{"formula": "AgKSe₃Zr", "sg": "#63", "xc": "r²SCAN+rVV10 shifted to the HSE06 gap", "calculated absorption onset energy minus bandgap [eV]": 0.07, "E_onset (direct absorption, α = 10/μm) [eV]": 2.16, "α at 589 nm (direct transitions only) [per μm]": 8.1, "ideal solar conversion efficiency of a 0.5 micron thick PV cell without phonon-assisted absorption [%]": 30.7}
{"formula": "AcCs₂I₆Na", "sg": "#225", "xc": "r²SCAN+rVV10", "V_zz(Cs) [×10²¹ V/m²]": 0.00, "V_zz(Na) [×10²¹ V/m²]": 0.00, "V_zz(Ac) [×10²¹ V/m²]": 0.00, "V_zz(I) [×10²¹ V/m²]": 6.20, "EFG asymmetry parameter η at the I site": 0.00, "I NQCC (absolute value) [MHz]": 103}
{"formula": "C12H18N6O", "sg": "C2/c", "xc": "r²SCAN+rVV10", "volume per atom [Å³ per atom]": 9}
{"formula": "AuGeSc", "sg": "#187", "xc": "DFT-HSE06", "calculated VBM–CBM gap [eV]": 0.0}
{"formula": "BaF₆GaIn", "sg": "#156", "xc": "DFT-r2SCAN", "4s orbital population per Ga atom (occupied states)": 0.4, "occupied Ga 4s band centre relative to the VBM [eV]": -7.63, "4p orbital population per Ga atom (occupied states)": 0.6, "occupied Ga 4p band centre relative to the VBM [eV]": -5.83, "2p orbital population per F atom (occupied states)": 5.6, "occupied F 2p band centre relative to the VBM [eV]": -4.39}
{"formula": "ordered Ta₀.₅Nb₀.₅P", "sg": "#44", "xc": "DFT-r2SCAN", "interband ε_2 at 0.5 eV": 39, "interband ε_2 at 0.75 eV": 29, "interband ε_2 at 1 eV": 32, "interband ε_2 at 1.25 eV": 22, "interband ε_2 at 1.5 eV": 18, "interband ε_2 at 2 eV": 20}
{"formula": "Ca₃Ga₃Ni₂", "sg": "#63", "xc": "DFT-r2SCAN", "real relative permittivity (n² − k²) at 633 nm": -5.4, "ε_2 at 633 nm": 14}
{"formula": "CaRuSi", "sg": "#129", "xc": "DFT-r2SCAN", "reflectance dip wavelength [nm]": 630, "dip reflectance [%]": 39}
{"formula": "RbNaZn2P2", "sg": "P-3m1", "xc": "DFT-r2SCAN", "electron effective mass [m_0]": 0.41}
{"formula": "Zr6CrAl2", "sg": "P-62m", "xc": "DFT-r2SCAN", "nearest-neighbour Zr–Cr distance [angstrom]": 2.71, "nearest-neighbour Zr–Al distance [angstrom]": 2.98}
{"formula": "AlLaPd₄", "sg": "#65", "xc": "DFT-r2SCAN", "single-crystal elastic constant C44 [GPa]": 26.3, "single-crystal elastic constant C55 [GPa]": 67.6, "single-crystal elastic constant C66 [GPa]": 34.0}
{"formula": "Ga₄Mn₃Ni₉", "sg": "#123", "xc": "DFT-r2SCAN", "Mn 3d projected DOS at the Fermi level (states/eV per Mn atom)": 0.20, "Ni 3d projected DOS at the Fermi level (states/eV per Ni atom)": 0.40, "Ga 4s projected DOS at the Fermi level (states/eV per Ga atom)": 0.043, "Ga 4p projected DOS at the Fermi level (states/eV per Ga atom)": 0.25}